DFT results

At the r2SCAN level, an O atom (bonded to 1 Ga and 2 Zn; 3.01 Å from the defect) at interstitial H (charge +1; as a hydroxyl; nearest metals Zn at 2.3 Å, Ga at 2.4 Å, In at 2.5 Å, In at 2.8 Å and Zn at 3.0 Å) in amorphous InGaZnO4 quenched at 3 K/ps (remark: such values missed their lab check; a learned potential made the glass; includes a lasting rearrangement of the glass) shows a quadrupole coupling C_Q of ¹⁷O of 4.89 MHz and a field-gradient asymmetry η of 0.13.